Simulation summary

Au₂YSi₂ [P4/nmm] was studied in DFT-r2SCAN, where its plasma frequency equals 3.80 eV, its rms Fermi velocity equals 6.15 ×10⁵ m/s, its resistivity times mean free path equals 22.4 ×10⁻¹⁶ Ω m², its lowest plasma frequency equals 2.44 eV, its highest plasma frequency equals 4.32 eV and its resistivity times mean free path along best axis equals 18.0 ×10⁻¹⁶ Ω m².
CoPd6Cu [P4/mmm] was studied in DFT-r2SCAN, where its plasma frequency equals 5.93 eV, its rms Fermi velocity equals 4.17 ×10⁵ m/s, its resistivity times mean free path equals 7.67 ×10⁻¹⁶ Ω m², its lowest plasma frequency equals 5.56 eV, its highest plasma frequency equals 6.11 eV and its resistivity times mean free path along best axis equals 7.13 ×10⁻¹⁶ Ω m².
Within DFT-r2SCAN, ordered LaGe₀.₅Si₁.₅ [Pmm2] is found to have a plasma frequency of 5.17 eV, a rms Fermi velocity of 6.22 ×10⁵ m/s, a resistivity times mean free path of 12.3 ×10⁻¹⁶ Ω m², a lowest plasma frequency of 3.73 eV, a highest plasma frequency of 6.13 eV and a resistivity times mean free path along best axis of 9.20 ×10⁻¹⁶ Ω m².
NbTaZr [I4mm] was studied in DFT-r2SCAN, where its plasma frequency equals 5.34 eV, its rms Fermi velocity equals 4.08 ×10⁵ m/s, its resistivity times mean free path equals 7.58 ×10⁻¹⁶ Ω m², its lowest plasma frequency equals 4.29 eV, its highest plasma frequency equals 5.79 eV and its resistivity times mean free path along best axis equals 6.49 ×10⁻¹⁶ Ω m².
Within DFT-r2SCAN, Ir₄NiCr₃ [I4/mmm] is found to have a plasma frequency of 4.08 eV, a rms Fermi velocity of 2.91 ×10⁵ m/s, a resistivity times mean free path of 9.63 ×10⁻¹⁶ Ω m², a lowest plasma frequency of 2.35 eV, a highest plasma frequency of 4.71 eV and a resistivity times mean free path along best axis of 7.46 ×10⁻¹⁶ Ω m².
GaSmSb₂ [C222₁] was studied in r2SCAN+rVV10, where its plasma frequency equals 3.31 eV, its rms Fermi velocity equals 7.34 ×10⁵ m/s, its resistivity times mean free path equals 39.4 ×10⁻¹⁶ Ω m², its lowest plasma frequency equals 1.17 eV, its highest plasma frequency equals 3.98 eV and its resistivity times mean free path along best axis equals 26.7 ×10⁻¹⁶ Ω m².
Within DFT-r2SCAN, Ca3Cu4Sn4 [Immm] is found to have a plasma frequency of 3.80 eV, a rms Fermi velocity of 5.00 ×10⁵ m/s, a resistivity times mean free path of 18.4 ×10⁻¹⁶ Ω m², a lowest plasma frequency of 3.49 eV, a highest plasma frequency of 4.17 eV and a resistivity times mean free path along best axis of 15.4 ×10⁻¹⁶ Ω m².
Mg6Rh5Pt [Immm] was studied in DFT-r2SCAN, where its plasma frequency equals 6.20 eV, its rms Fermi velocity equals 7.38 ×10⁵ m/s, its resistivity times mean free path equals 9.83 ×10⁻¹⁶ Ω m², its lowest plasma frequency equals 5.81 eV, its highest plasma frequency equals 6.51 eV and its resistivity times mean free path along best axis equals 8.88 ×10⁻¹⁶ Ω m².
Within DFT-r2SCAN, Ga₅ZnY [P4/mmm] is found to have a plasma frequency of 6.22 eV, a rms Fermi velocity of 10.1 ×10⁵ m/s, a resistivity times mean free path of 14.0 ×10⁻¹⁶ Ω m², a lowest plasma frequency of 5.97 eV, a highest plasma frequency of 6.34 eV and a resistivity times mean free path along best axis of 13.5 ×10⁻¹⁶ Ω m².
In₅Mg₂ [P4/mbm] was studied in DFT-r2SCAN, where its plasma frequency equals 7.51 eV, its rms Fermi velocity equals 11.3 ×10⁵ m/s, its resistivity times mean free path equals 10.5 ×10⁻¹⁶ Ω m², its lowest plasma frequency equals 7.28 eV, its highest plasma frequency equals 7.94 eV and its resistivity times mean free path along best axis equals 9.42 ×10⁻¹⁶ Ω m².
Within DFT-r2SCAN, Zn₆RuMg₂ [C2/m] is found to have a plasma frequency of 3.65 eV, a rms Fermi velocity of 5.50 ×10⁵ m/s, a resistivity times mean free path of 21.8 ×10⁻¹⁶ Ω m², a lowest plasma frequency of 3.12 eV, a highest plasma frequency of 4.52 eV and a resistivity times mean free path along best axis of 15.1 ×10⁻¹⁶ Ω m².
Ni₂TmB₂C [I4/mmm] was studied in DFT-r2SCAN, where its plasma frequency equals 4.78 eV, its rms Fermi velocity equals 4.02 ×10⁵ m/s, its resistivity times mean free path equals 9.81 ×10⁻¹⁶ Ω m², its lowest plasma frequency equals 4.53 eV, its highest plasma frequency equals 4.90 eV and its resistivity times mean free path along best axis equals 9.53 ×10⁻¹⁶ Ω m².